Computed values

| compound | space group | system | method | result |
|---|---|---|---|---|
| 4H-silicon carbide | P63mc, hexagonal | pair made of a C antisite on the Si site and a vanadium-on-Si substitution, 4H polytype, charge -1, spin 1, on the quasi-cubic site of Si and the quasi-cubic site of Si, about C1 symmetry, nucleus: Si with 4 C at 1.83 to 1.90 Å, 3.11 Å from the atom with the most spin | DD-PBE0 on HSE06 geometries | net spin on the atom (in its Voronoi cell) 0.011 electrons |
| m-hafnium oxide | - | pair made of a La-on-Hf substitution and a Zr-on-Hf substitution (La(Hf)–Zr(Hf)), charge 0, spin 1/2, about C1 symmetry, nucleus: Hf with 7 O at 2.02 to 2.29 Å, 3.89 Å from the atom with the most spin | HSE06 | net spin on the atom (in its Voronoi cell) 0.005 electrons; net p spin on the atom (in its PAW sphere) 0.001 electrons; net d spin on the atom (in its PAW sphere) 0.002 electrons |